{"compound": "Ti2Te", "space_group": "P63/mmc, #194", "system": "lattice parameters set to Pt2Te values", "method": "SOGGA", "calculated E_gap [eV]": 0.00}
{"compound": "Mg2HgZn3Te6", "space_group": "P3m1, #156", "method": "r2SCAN", "remark": "without LO-TO splitting", "top zone-centre optical mode [cm^-1]": 287}
{"compound": "FeCo2Ga", "space_group": "Fm-3m", "system": "+2.4% biaxial strain in the (001) plane, other dimensions held", "method": "rSCAN", "electronic DOS in a window of about ±0.2 eV centered on the Fermi energy [states/eV per atom]": 0.520, "⟨vF⟩ [10⁵ m/s]": 4.080, "electron spin polarization in an energy window around EF [%]": -29.43, "maximum atom-resolved spin moment [μB]": 2.959}
{"compound": "NaAlSnTeSe3", "space_group": "P1, #1", "system": "at 2 GPa", "method": "optB86b-vdW", "calculated E_gap [eV]": 1.56}
{"compound": "BaAuGaSn2", "space_group": "I4mm, #107", "method": "WC", "V/N [Å³ per atom]": 25.9}
{"compound": "Al5As2Sb3", "space_group": "R3m, #160", "method": "r2SCAN", "ΔEf [eV/atom]": -0.37}
{"compound": "Sn2Si2CGe3", "space_group": "Amm2", "method": "v2-sregTM", "remark": "doubtful: the k-mesh, or the interpolation on it, may be too coarse", "electronic DOS in a window of about ±0.2 eV centered on the Fermi energy [states/eV per atom]": 0.129}
{"compound": "ScNaSSe", "space_group": "R3m, #160", "method": "RPA@r2SCAN", "ΔEf [eV/atom]": -1.86}